Simulation summary

[DFT-PBEsol] yttrium(III) nitride (P6̄m2, #187): ρ = 5.943 g/cm³, average nearest-neighbor distance = 2.438 Å, cell parameter a = 3.316 Å, unit cell dimension c = 3.019 Å, min. NN distance for Y = 2.438 Å; vs measured: YN (cubic, Fm-3m): density 5.9 g/cm³ (theoretical density)